amorphous InGaZnO4 (cooled at 3 K/ps), Zn atom (bonded to 5 O at 2.00 to 2.30 Å), defect-free, quenched sample 8
functional: r2SCAN with semicore states
remark: such values missed their lab check; a learned potential made the glass
⁶⁷Zn quadrupolar coupling constant C_Q: -21.4 MHz